free-standing slab model of the anatase (I41/amd) TiO2 (101) surface containing 6 cation layers, 2×1 cell, bare faces, 2 indium in place of titanium and 1 oxygen vacancy per 39 Å² cell, dopants in the first cation layer from the surface | LDA on r²SCAN+rVV10 geometries (remark: the same calculation in r2SCAN+rVV10 missed its lab check) | E_seg of In from mid-film, negative = favorable: -0.289 eV per In
freestanding GaN thin film with (0001) orientation and 7 cation layers derived from the wurtzite structure (P63mc), 2×2 cell, 3 OH⁻ on the positive face and 3 H⁺ on the negative face, 1 In substituting Ga per 35 Å² cell, dopants in the outermost cation layer of the negative face | LDA on r²SCAN+rVV10 geometries (remark: the same calculation in r2SCAN+rVV10 missed its lab check) | E_seg of In from mid-film, negative = favorable: -0.008 eV per In